Relaxed structures from a DFT study of the reaction O-AlMe(OiPr)* + O3 → O-Al(OiPr)(CH2-OOOH)* (oxidant's insertion; following O-H* + AlMe2(OiPr) → O-AlMe(OiPr)* + CH4; the grafted Al is bonded to one O and one OH of the surface) on hydroxylated α-Al2O3(0001), with 15.3 bridging OH per nm²

They can include metastable forms and reference structures, such as a clean host or a free molecule. Learned potentials proposed many of the starting structures, and made any amorphous part.

A slab (Al50C4H30O88, net moment 2 μB), relaxed in r2SCAN+rVV10 with the first 35 atoms held:
172
Lattice="12.5758 0 0 -6.2879 10.891 0 0 0 25" pbc="T T F"
Al 0.001 0 6
Al 8.085 1.556 6
Al 3.594 3.112 6
Al -0.897 4.668 6
Al 7.187 6.224 6
Al 2.696 7.78 6
Al -1.796 9.335 6
O 11.002 0.59 6.137
O 1.299 1.069 6.137
O 3.871 1.453 6.137
O 6.511 2.146 6.137
O 9.383 2.625 6.137
O -0.621 3.009 6.137
O 2.019 3.702 6.137
O 4.892 4.181 6.137
O 7.464 4.565 6.137
O -2.472 5.258 6.137
O 0.401 5.737 6.137
O 2.972 6.121 6.137
O 5.612 6.814 6.137
O -4.091 7.293 6.137
O -1.519 7.677 6.137
O 1.121 8.369 6.137
O 3.994 8.848 6.137
O 6.565 9.233 6.137
O -3.37 9.925 6.137
O -0.498 10.404 6.137
O 2.074 10.788 6.137
Al 5.39 1.038 7.002
Al 0.899 2.594 7.002
Al 8.984 4.149 7.002
Al 4.492 5.705 7.002
Al 0.001 7.261 7.002
Al -4.49 8.817 7.002
Al 3.594 10.373 7.002
Al 2.695 0.517 7.28
Al 10.779 2.075 7.281
Al 6.291 3.631 7.283
Al 1.796 5.187 7.276
Al -2.695 6.743 7.281
Al 5.392 8.298 7.283
Al 0.899 9.857 7.281
O 4.277 0.069 8.283
O 6.791 0.562 8.281
O 9.6 0.934 8.28
O -0.214 1.614 8.279
O 2.299 2.109 8.271
O 5.11 2.491 8.281
O 7.869 3.179 8.283
O 10.381 3.67 8.275
O 0.613 4.042 8.273
O 3.376 4.733 8.283
O 5.889 5.225 8.282
O 8.7 5.6 8.281
O -1.12 6.295 8.27
O 1.401 6.789 8.274
O 4.204 7.154 8.282
O 6.973 7.843 8.28
O -3.091 8.34 8.278
O -0.284 8.716 8.283
O 2.477 9.404 8.285
O 4.992 9.891 8.281
O -4.773 10.265 8.278
Al 3.599 3.1 9.143
Al -0.908 4.67 9.143
Al 2.693 7.785 9.149
Al 8.089 1.56 9.156
Al 7.191 6.223 9.156
Al -1.801 9.34 9.157
Al 6.294 10.879 9.155
Al 5.394 1.04 9.621
Al 0.886 2.567 9.596
Al 8.982 4.156 9.623
Al 4.499 5.708 9.609
Al -0.017 7.285 9.601
Al -4.484 8.811 9.619
Al 3.597 10.377 9.616
O 2.213 3.568 10.429
O 0.205 5.646 10.405
O 8.367 0.129 10.464
O 11.192 0.476 10.472
O 1.121 0.954 10.462
O 3.874 1.679 10.471
O 6.693 2.042 10.478
O 9.203 2.525 10.472
O -0.615 3.226 10.453
O 4.684 4.085 10.486
O 7.457 4.789 10.469
O -2.277 5.143 10.472
O 2.953 6.34 10.468
O 5.8 6.712 10.454
O 8.308 7.183 10.476
O -1.522 7.903 10.469
O 1.305 8.253 10.487
O 3.811 8.735 10.466
O 6.571 9.453 10.466
O -3.179 9.812 10.47
O -0.674 10.299 10.47
Al 1.75 5.143 11.203
Al 2.707 0.512 11.402
Al 10.79 2.073 11.401
Al 6.287 3.638 11.419
Al -2.682 6.726 11.422
Al 5.404 8.297 11.394
Al 0.914 9.871 11.392
Al -0.009 0.017 11.728
Al 8.071 1.594 11.729
Al 3.565 3.138 11.724
Al -0.874 4.659 11.727
Al 7.167 6.244 11.725
Al 2.702 7.811 11.732
Al -1.799 9.34 11.727
O 0.688 4.329 12.545
O 6.942 0.456 12.61
O 9.608 1.107 12.578
O -0.402 1.543 12.623
O 2.433 2.024 12.589
H 0.351 2.161 12.643
O 5.085 2.698 12.595
O 7.653 3.102 12.636
O -2.002 3.543 12.625
O 3.086 4.737 12.621
O 6.004 5.135 12.564
H 3.849 5.354 12.636
O 8.692 5.761 12.586
O -1.286 6.201 12.558
O 4.222 7.304 12.554
O 6.765 7.764 12.629
O -2.936 8.222 12.617
O -0.242 8.879 12.589
O 2.289 9.336 12.617
O 5.142 9.778 12.601
O -4.757 10.442 12.577
O -2.208 10.866 12.627
H 4.824 0.598 12.667
H 8.379 3.745 12.687
O 1.567 6.735 12.738
H 0.69 7.181 12.736
H 7.515 8.383 12.66
H 3.042 9.95 12.655
H 7.323 0.191 13.451
H 9.763 1.394 13.479
H 2.686 1.784 13.486
H 5.265 2.894 13.515
H -1.596 3.296 13.461
H 6.145 4.972 13.499
H 8.81 5.999 13.505
H -1.088 6.167 13.515
H 4.391 7.417 13.49
H -2.6 8.009 13.49
H -0.123 9.202 13.484
H 5.484 9.495 13.452
H -4.59 10.704 13.485
Al 1.475 5.213 13.836
O 0.07 5.711 14.803
H 0.586 1.218 14.948
O 4.614 5.306 15.076
O 3.803 4.336 15.219
O 2.418 4.765 15.311
H 1.03 8.105 15.411
H -0.745 8.226 15.363
C 1.47 1.293 15.567
H 1.88 2.27 15.783
C 0.108 7.838 15.935
H 1.866 0.42 16.066
H -2.167 6.272 16.098
C -0.013 6.323 16.071
C -1.331 5.931 16.718
H 0.811 5.967 16.704
H -1.398 4.846 16.811
H 0.107 8.329 16.91
H -1.44 6.374 17.71

A slab (Al50C4H30O88, net moment 2 μB), relaxed in r2SCAN+rVV10 with the first 35 atoms held:
172
Lattice="12.5758 0 0 -6.2879 10.891 0 0 0 25" pbc="T T F"
Al 0.001 0 6
Al 8.085 1.556 6
Al 3.594 3.112 6
Al -0.897 4.668 6
Al 7.187 6.224 6
Al 2.696 7.78 6
Al -1.796 9.335 6
O 11.002 0.59 6.137
O 1.299 1.069 6.137
O 3.871 1.453 6.137
O 6.511 2.146 6.137
O 9.383 2.625 6.137
O -0.621 3.009 6.137
O 2.019 3.702 6.137
O 4.892 4.181 6.137
O 7.464 4.565 6.137
O -2.472 5.258 6.137
O 0.401 5.737 6.137
O 2.972 6.121 6.137
O 5.612 6.814 6.137
O -4.091 7.293 6.137
O -1.519 7.677 6.137
O 1.121 8.369 6.137
O 3.994 8.848 6.137
O 6.565 9.233 6.137
O -3.37 9.925 6.137
O -0.498 10.404 6.137
O 2.074 10.788 6.137
Al 5.39 1.038 7.002
Al 0.899 2.594 7.002
Al 8.984 4.149 7.002
Al 4.492 5.705 7.002
Al 0.001 7.261 7.002
Al -4.49 8.817 7.002
Al 3.594 10.373 7.002
Al 2.695 0.517 7.28
Al 10.779 2.075 7.281
Al 6.291 3.631 7.283
Al 1.796 5.187 7.276
Al -2.695 6.744 7.281
Al 5.392 8.298 7.283
Al 0.899 9.857 7.281
O 4.278 0.069 8.283
O 6.791 0.563 8.281
O 9.6 0.933 8.28
O -0.214 1.613 8.279
O 2.299 2.109 8.271
O 5.11 2.491 8.281
O 7.869 3.179 8.283
O 10.381 3.67 8.274
O 0.613 4.042 8.273
O 3.376 4.733 8.283
O 5.889 5.225 8.282
O 8.699 5.6 8.281
O -1.12 6.295 8.269
O 1.402 6.79 8.274
O 4.204 7.154 8.282
O 6.973 7.843 8.28
O -3.091 8.339 8.279
O -0.284 8.716 8.283
O 2.477 9.404 8.285
O 4.992 9.891 8.281
O -4.773 10.265 8.278
Al 3.599 3.1 9.143
Al -0.908 4.67 9.142
Al 2.693 7.785 9.149
Al 8.09 1.56 9.156
Al 7.191 6.223 9.156
Al -1.801 9.34 9.157
Al 6.294 10.878 9.155
Al 5.395 1.04 9.621
Al 0.886 2.567 9.596
Al 8.982 4.156 9.623
Al 4.499 5.708 9.609
Al -0.017 7.285 9.6
Al -4.484 8.811 9.619
Al 3.597 10.377 9.616
O 2.213 3.568 10.428
O 0.205 5.646 10.403
O 8.366 0.129 10.463
O 11.192 0.476 10.472
O 1.121 0.955 10.462
O 3.874 1.679 10.471
O 6.693 2.042 10.478
O 9.203 2.525 10.471
O -0.615 3.227 10.452
O 4.684 4.085 10.486
O 7.456 4.789 10.469
O -2.277 5.143 10.471
O 2.953 6.34 10.468
O 5.799 6.712 10.455
O 8.308 7.183 10.477
O -1.522 7.903 10.469
O 1.305 8.253 10.487
O 3.811 8.735 10.466
O 6.571 9.453 10.466
O -3.179 9.812 10.471
O -0.673 10.299 10.471
Al 1.75 5.143 11.202
Al 2.707 0.513 11.401
Al 10.79 2.074 11.401
Al 6.286 3.637 11.419
Al -2.682 6.726 11.422
Al 5.404 8.297 11.395
Al 0.915 9.872 11.391
Al -0.009 0.018 11.728
Al 8.071 1.594 11.729
Al 3.564 3.139 11.724
Al -0.874 4.659 11.726
Al 7.167 6.244 11.726
Al 2.702 7.811 11.732
Al -1.798 9.34 11.728
O 0.689 4.329 12.542
O 6.942 0.457 12.611
O 9.609 1.107 12.578
O -0.402 1.544 12.623
O 2.435 2.024 12.591
H 0.35 2.162 12.646
O 5.085 2.697 12.594
O 7.652 3.102 12.635
O -2.002 3.544 12.623
O 3.085 4.737 12.621
O 6.003 5.135 12.564
H 3.848 5.353 12.637
O 8.691 5.762 12.587
O -1.286 6.201 12.555
O 4.221 7.305 12.555
O 6.765 7.764 12.63
O -2.935 8.222 12.618
O -0.241 8.879 12.592
O 2.289 9.337 12.616
O 5.143 9.778 12.602
O -4.757 10.443 12.579
O -2.208 10.866 12.628
H 4.824 0.597 12.666
H 8.379 3.746 12.687
O 1.565 6.737 12.741
H 0.69 7.187 12.739
H 7.515 8.381 12.662
H 3.042 9.951 12.654
H 7.328 0.192 13.449
H 9.765 1.392 13.478
H 2.698 1.78 13.484
H 5.267 2.889 13.514
H -1.597 3.299 13.46
H 6.137 4.975 13.5
H 8.806 5.998 13.507
H -1.088 6.166 13.513
H 4.388 7.42 13.492
H -2.593 8.002 13.487
H -0.117 9.212 13.482
H 5.486 9.495 13.452
H -4.592 10.709 13.486
Al 1.471 5.215 13.835
O 0.057 5.7 14.796
H 0.601 1.176 14.977
O 4.621 5.3 15.083
O 3.797 4.34 15.218
O 2.417 4.787 15.314
H -0.439 8.285 15.442
C 1.498 1.295 15.57
H 1.289 7.903 15.607
H 1.885 2.29 15.746
H -2.179 6.548 15.94
C 0.301 7.748 16.047
H 1.927 0.449 16.089
C -0.047 6.264 16.083
H -1.699 4.978 16.605
C -1.461 6.043 16.596
H 0.657 5.761 16.76
H 0.295 8.185 17.049
H -1.59 6.439 17.605

A slab (Al50C4H30O88), relaxed in r2SCAN+rVV10 with the first 35 atoms held:
172
Lattice="12.5758 0 0 -6.2879 10.891 0 0 0 25" pbc="T T F"
Al 0.001 0 6
Al 8.085 1.556 6
Al 3.594 3.112 6
Al -0.897 4.668 6
Al 7.187 6.224 6
Al 2.696 7.78 6
Al -1.796 9.335 6
O 11.002 0.59 6.137
O 1.299 1.069 6.137
O 3.871 1.453 6.137
O 6.511 2.146 6.137
O 9.383 2.625 6.137
O -0.621 3.009 6.137
O 2.019 3.702 6.137
O 4.892 4.181 6.137
O 7.464 4.565 6.137
O -2.472 5.258 6.137
O 0.401 5.737 6.137
O 2.972 6.121 6.137
O 5.612 6.814 6.137
O -4.091 7.293 6.137
O -1.519 7.677 6.137
O 1.121 8.369 6.137
O 3.994 8.848 6.137
O 6.565 9.233 6.137
O -3.37 9.925 6.137
O -0.498 10.404 6.137
O 2.074 10.788 6.137
Al 5.39 1.038 7.002
Al 0.899 2.594 7.002
Al 8.984 4.149 7.002
Al 4.492 5.705 7.002
Al 0.001 7.261 7.002
Al -4.49 8.817 7.002
Al 3.594 10.373 7.002
Al 2.695 0.517 7.28
Al 10.78 2.075 7.281
Al 6.291 3.631 7.282
Al 1.796 5.186 7.277
Al -2.695 6.743 7.281
Al 5.392 8.298 7.283
Al 0.898 9.857 7.281
O 4.279 0.068 8.281
O 6.791 0.562 8.28
O 9.6 0.934 8.28
O -0.215 1.615 8.279
O 2.298 2.11 8.27
O 5.11 2.492 8.28
O 7.869 3.179 8.283
O 10.381 3.67 8.276
O 0.613 4.043 8.273
O 3.376 4.734 8.285
O 5.889 5.226 8.283
O 8.7 5.6 8.282
O -1.119 6.294 8.272
O 1.402 6.789 8.275
O 4.205 7.154 8.283
O 6.971 7.842 8.281
O -3.092 8.339 8.277
O -0.283 8.716 8.283
O 2.477 9.403 8.284
O 4.992 9.892 8.28
O -4.773 10.265 8.276
Al 3.598 3.099 9.145
Al -0.906 4.67 9.146
Al 2.693 7.785 9.148
Al 8.089 1.559 9.154
Al 7.192 6.222 9.157
Al -1.802 9.34 9.155
Al -6.282 10.881 9.156
Al 5.393 1.039 9.62
Al 0.887 2.57 9.597
Al 8.983 4.155 9.622
Al 4.496 5.706 9.609
Al -0.016 7.282 9.602
Al -4.485 8.814 9.617
Al 3.598 10.378 9.614
O 2.208 3.572 10.432
O 0.208 5.645 10.411
O 8.367 0.128 10.464
O 11.192 0.475 10.471
O 1.118 0.955 10.458
O 3.871 1.678 10.462
O 6.695 2.041 10.476
O 9.203 2.525 10.472
O -0.614 3.229 10.455
O 4.687 4.085 10.487
O 7.457 4.789 10.471
O -2.28 5.142 10.476
O 2.954 6.344 10.472
O 5.794 6.704 10.468
O 8.303 7.183 10.473
O -1.525 7.905 10.464
O 1.305 8.252 10.488
O 3.813 8.738 10.464
O 6.57 9.452 10.463
O -3.177 9.815 10.465
O -0.671 10.298 10.472
Al 1.752 5.146 11.227
Al 2.703 0.514 11.404
Al 10.793 2.071 11.393
Al 6.283 3.636 11.41
Al -2.689 6.731 11.414
Al 5.406 8.302 11.391
Al 0.916 9.869 11.39
Al -0.004 0.019 11.732
Al 8.072 1.591 11.728
Al 3.558 3.134 11.725
Al -0.877 4.66 11.734
Al 7.161 6.245 11.729
Al 2.706 7.809 11.726
Al -1.799 9.338 11.722
O -1.308 6.201 12.544
O 6.944 0.453 12.613
O 9.61 1.103 12.573
O -0.403 1.545 12.622
O 2.437 2.015 12.588
O 5.09 2.692 12.575
O 7.656 3.103 12.637
O -2.002 3.535 12.633
O 0.674 4.343 12.572
O 3.097 4.735 12.603
O 6.017 5.126 12.606
H 3.862 5.345 12.632
O 8.685 5.764 12.591
O 4.224 7.31 12.566
O 6.767 7.77 12.627
O -2.945 8.227 12.604
O -0.242 8.868 12.593
O 2.292 9.334 12.613
O 5.145 9.778 12.605
H 3.042 9.953 12.648
O -4.756 10.444 12.574
O -2.201 10.862 12.624
H 4.829 0.596 12.66
H 0.364 2.144 12.658
H 8.395 3.734 12.676
O 1.571 6.736 12.742
H 0.714 7.22 12.747
H 7.515 8.392 12.652
H 7.335 0.186 13.449
H -1.558 3.228 13.429
H 5.52 9.512 13.448
H 9.774 1.373 13.476
H 2.76 1.78 13.47
H 5.263 2.779 13.511
H 6.355 4.85 13.461
H 8.818 6.03 13.501
H -1.048 6.297 13.476
H 4.371 7.556 13.48
H -2.654 8.039 13.498
H -0.13 9.201 13.485
H -4.564 10.693 13.484
Al 1.44 5.237 13.878
O 0.1 5.996 14.805
O 3.783 1.697 15.114
H 2.295 3.324 15.108
H -2.322 4.966 15.065
H 3.571 4.558 15.24
O 2.425 0.007 15.393
C 2.503 4.375 15.36
H -2.35 6.657 15.62
O 3.465 0.646 15.788
C -2.014 5.643 15.866
C -0.495 5.631 16.026
H -0.194 4.607 16.302
H 2.193 4.584 16.383
H -2.511 5.341 16.79
H -0.35 7.601 16.876
C -0.051 6.581 17.128
H 1.035 6.563 17.23
H -0.496 6.315 18.089

A slab (Al50C4H30O88), relaxed in r2SCAN+rVV10 with the first 35 atoms held:
172
Lattice="12.5758 0 0 -6.2879 10.891 0 0 0 25" pbc="T T F"
Al 0.001 0 6
Al 8.085 1.556 6
Al 3.594 3.112 6
Al -0.897 4.668 6
Al 7.187 6.224 6
Al 2.696 7.78 6
Al -1.796 9.335 6
O 11.002 0.59 6.137
O 1.299 1.069 6.137
O 3.871 1.453 6.137
O 6.511 2.146 6.137
O 9.383 2.625 6.137
O -0.621 3.009 6.137
O 2.019 3.702 6.137
O 4.892 4.181 6.137
O 7.464 4.565 6.137
O -2.472 5.258 6.137
O 0.401 5.737 6.137
O 2.972 6.121 6.137
O 5.612 6.814 6.137
O -4.091 7.293 6.137
O -1.519 7.677 6.137
O 1.121 8.369 6.137
O 3.994 8.848 6.137
O 6.565 9.233 6.137
O -3.37 9.925 6.137
O -0.498 10.404 6.137
O 2.074 10.788 6.137
Al 5.39 1.038 7.002
Al 0.899 2.594 7.002
Al 8.984 4.149 7.002
Al 4.492 5.705 7.002
Al 0.001 7.261 7.002
Al -4.49 8.817 7.002
Al 3.594 10.373 7.002
Al 2.695 0.517 7.281
Al 10.78 2.075 7.283
Al 6.291 3.632 7.282
Al 1.795 5.187 7.277
Al -2.694 6.743 7.282
Al 5.391 8.298 7.282
Al 0.899 9.856 7.279
O 4.275 0.069 8.284
O 6.789 0.562 8.28
O 9.601 0.935 8.278
O -0.213 1.616 8.283
O 2.3 2.112 8.278
O 5.108 2.49 8.283
O 7.869 3.179 8.282
O 10.384 3.67 8.283
O 0.614 4.041 8.281
O 3.376 4.728 8.28
O 5.889 5.225 8.283
O 8.701 5.6 8.283
O -1.121 6.292 8.273
O 1.397 6.787 8.266
O 4.207 7.155 8.274
O 6.973 7.843 8.282
O -3.093 8.339 8.277
O -0.288 8.716 8.277
O 2.48 9.404 8.277
O 4.993 9.893 8.278
O -4.773 10.267 8.281
Al 3.6 3.107 9.146
Al 2.693 7.781 9.14
Al 8.091 1.56 9.152
Al -0.906 4.672 9.163
Al 7.19 6.222 9.157
Al -1.802 9.336 9.151
Al 6.29 10.879 9.156
Al 5.395 1.039 9.615
Al 0.891 2.578 9.598
Al 8.988 4.159 9.626
Al 4.496 5.714 9.61
Al -0.015 7.278 9.595
Al -4.493 8.806 9.619
Al 3.597 10.373 9.614
O 0.201 5.638 10.412
O 2.954 6.334 10.433
O 1.305 8.267 10.449
O 8.365 0.133 10.457
O 11.193 0.478 10.468
O 1.126 0.963 10.472
O 3.874 1.678 10.475
O 6.69 2.042 10.476
O 9.2 2.524 10.469
O -0.602 3.226 10.476
O 2.207 3.571 10.465
O 4.687 4.085 10.485
O 7.458 4.789 10.471
O -2.274 5.138 10.489
O 5.799 6.709 10.463
O 8.309 7.181 10.475
O -1.523 7.897 10.467
O 3.814 8.737 10.459
O 6.567 9.453 10.472
O -3.178 9.806 10.467
O -0.68 10.297 10.467
Al 1.75 5.178 11.251
Al 2.71 0.501 11.37
Al 10.781 2.072 11.391
Al 6.287 3.639 11.407
Al -2.681 6.716 11.422
Al 5.388 8.29 11.436
Al 0.914 9.867 11.374
Al 12.565 0.005 11.727
Al 8.065 1.59 11.727
Al 3.562 3.143 11.725
Al 7.16 6.25 11.723
Al 2.704 7.818 11.706
Al -1.798 9.325 11.721
Al -0.835 4.655 11.773
H 0.338 2.19 12.523
O 6.929 0.454 12.602
H 4.883 0.55 12.63
O 9.605 1.107 12.573
O -0.389 1.552 12.609
O 5.093 2.693 12.592
O 7.653 3.105 12.633
O -2.012 3.538 12.612
O 0.719 4.367 12.633
O 3.128 4.719 12.638
O 6.001 5.134 12.588
O 8.679 5.762 12.595
O -1.307 6.184 12.589
O 1.528 6.707 12.565
H 0.642 7.125 12.552
O 4.197 7.341 12.55
O 6.773 7.768 12.631
O -2.934 8.217 12.621
H 7.522 8.385 12.648
O -0.242 8.86 12.566
O 2.267 9.335 12.598
O 5.136 9.795 12.604
O -4.744 10.438 12.56
O -2.188 10.863 12.626
O 2.511 1.983 12.684
H 8.387 3.742 12.672
H 3.914 5.303 12.667
H 3.03 9.934 12.656
H 3.098 1.578 13.335
H 7.309 0.169 13.437
H 9.753 1.366 13.482
H 5.272 2.943 13.499
H -1.684 3.288 13.478
H 6.283 4.932 13.482
H 8.788 6.058 13.498
H -0.95 6.31 13.489
H 4.125 7.149 13.505
H -2.581 7.995 13.485
H -0.078 9.106 13.477
H 5.386 9.473 13.473
H -4.575 10.655 13.476
Al 1.66 5.331 13.909
H 0.56 2.491 14.329
O 3.1 6.131 14.721
O 0.284 6.086 14.823
C 1.437 2.657 14.959
O 1.948 3.752 15.105
H -2.132 5.02 15.204
H 1.845 1.801 15.521
H -0.931 3.754 15.483
H 1.802 7.184 15.622
C -1.358 4.672 15.896
O 2.723 6.977 15.855
C -0.283 5.742 16.065
H -1.651 7.408 16.052
H 0.498 5.353 16.736
C -0.873 6.993 16.702
H -1.83 4.423 16.849
H -0.102 7.754 16.838
H -1.318 6.78 17.676

A slab (Al50C4H30O88), relaxed in r2SCAN+rVV10 with the first 35 atoms held:
172
Lattice="12.5758 0 0 -6.2879 10.891 0 0 0 25" pbc="T T F"
Al 0.001 0 6
Al 8.085 1.556 6
Al 3.594 3.112 6
Al -0.897 4.668 6
Al 7.187 6.224 6
Al 2.696 7.78 6
Al -1.796 9.335 6
O 11.002 0.59 6.137
O 1.299 1.069 6.137
O 3.871 1.453 6.137
O 6.511 2.146 6.137
O 9.383 2.625 6.137
O -0.621 3.009 6.137
O 2.019 3.702 6.137
O 4.892 4.181 6.137
O 7.464 4.565 6.137
O -2.472 5.258 6.137
O 0.401 5.737 6.137
O 2.972 6.121 6.137
O 5.612 6.814 6.137
O -4.091 7.293 6.137
O -1.519 7.677 6.137
O 1.121 8.369 6.137
O 3.994 8.848 6.137
O 6.565 9.233 6.137
O -3.37 9.925 6.137
O -0.498 10.404 6.137
O 2.074 10.788 6.137
Al 5.39 1.038 7.002
Al 0.899 2.594 7.002
Al 8.984 4.149 7.002
Al 4.492 5.705 7.002
Al 0.001 7.261 7.002
Al -4.49 8.817 7.002
Al 3.594 10.373 7.002
Al 2.695 0.517 7.28
Al 10.779 2.075 7.281
Al 6.291 3.631 7.282
Al 1.796 5.187 7.276
Al -2.695 6.743 7.281
Al 5.392 8.298 7.283
Al 0.899 9.857 7.281
O 4.278 0.069 8.283
O 6.791 0.562 8.281
O 9.6 0.933 8.28
O -0.214 1.614 8.279
O 2.299 2.109 8.271
O 5.11 2.491 8.281
O 7.869 3.178 8.283
O 10.381 3.67 8.275
O 0.613 4.042 8.273
O 3.376 4.733 8.283
O 5.889 5.225 8.281
O 8.7 5.6 8.281
O -1.12 6.294 8.27
O 1.401 6.789 8.274
O 4.204 7.155 8.282
O 6.973 7.843 8.28
O -3.091 8.34 8.279
O -0.284 8.716 8.283
O 2.477 9.403 8.285
O 4.992 9.891 8.281
O -4.773 10.265 8.277
Al 3.599 3.101 9.143
Al -0.908 4.67 9.143
Al 2.693 7.785 9.149
Al 8.089 1.56 9.156
Al 7.191 6.223 9.155
Al -1.801 9.34 9.157
Al -6.282 10.878 9.155
Al 5.394 1.04 9.62
Al 0.886 2.568 9.596
Al 8.982 4.156 9.624
Al 4.499 5.708 9.608
Al -0.017 7.285 9.601
Al -4.484 8.811 9.619
Al 3.597 10.378 9.616
O 2.212 3.569 10.429
O 0.205 5.646 10.405
O 8.367 0.129 10.464
O 11.192 0.476 10.472
O 1.121 0.954 10.462
O 3.874 1.679 10.471
O 6.692 2.042 10.478
O 9.203 2.525 10.472
O -0.615 3.226 10.453
O 4.684 4.085 10.486
O 7.456 4.789 10.469
O -2.277 5.143 10.473
O 2.953 6.34 10.467
O 5.8 6.712 10.454
O 8.308 7.183 10.476
O -1.522 7.903 10.469
O 1.305 8.253 10.486
O 3.811 8.735 10.466
O 6.571 9.452 10.466
O -3.179 9.812 10.47
O -0.674 10.299 10.47
Al 1.75 5.144 11.204
Al 2.707 0.512 11.401
Al 10.79 2.073 11.402
Al 6.286 3.637 11.419
Al -2.681 6.726 11.422
Al 5.404 8.297 11.395
Al 0.914 9.872 11.391
Al -0.009 0.017 11.728
Al 8.071 1.594 11.73
Al 3.564 3.138 11.723
Al -0.873 4.658 11.728
Al 7.167 6.244 11.724
Al 2.702 7.812 11.731
Al -1.798 9.34 11.727
O 0.688 4.329 12.546
O 6.941 0.456 12.61
O 9.608 1.107 12.579
O -0.401 1.543 12.624
O 2.433 2.024 12.589
H 0.351 2.16 12.645
O 5.085 2.698 12.595
O 7.652 3.102 12.636
O -2.002 3.543 12.625
O 3.086 4.737 12.62
O 6.003 5.135 12.563
H 3.85 5.354 12.634
O 8.69 5.762 12.588
O -1.285 6.201 12.557
O 4.221 7.304 12.555
O 6.765 7.764 12.629
O -2.936 8.222 12.617
O -0.242 8.878 12.589
O 2.289 9.336 12.617
O 5.142 9.778 12.601
O -4.757 10.441 12.577
O -2.208 10.866 12.627
H 4.824 0.597 12.666
H 8.378 3.746 12.688
O 1.566 6.735 12.735
H 0.688 7.181 12.731
H 7.515 8.382 12.659
H 3.041 9.951 12.655
H 7.322 0.191 13.451
H 9.763 1.393 13.479
H 2.689 1.784 13.485
H 5.265 2.893 13.514
H -1.598 3.296 13.461
H 6.14 4.975 13.499
H 8.8 6.006 13.506
H -1.091 6.168 13.515
H 4.39 7.418 13.491
H -2.598 8.008 13.489
H -0.122 9.199 13.484
H 5.484 9.495 13.452
H -4.588 10.702 13.485
Al 1.477 5.216 13.836
O 0.072 5.711 14.805
H 0.609 1.224 14.972
O 4.631 5.309 15.084
O 3.81 4.345 15.212
O 2.43 4.788 15.31
H 1.041 8.1 15.414
H -0.733 8.23 15.374
C 1.506 1.31 15.57
H 1.903 2.292 15.788
C 0.12 7.837 15.941
H 1.936 0.437 16.041
H -2.162 6.284 16.103
C -0.008 6.322 16.074
C -1.327 5.935 16.721
H 0.814 5.961 16.706
H -1.401 4.85 16.81
H 0.127 8.325 16.918
H -1.432 6.375 17.715
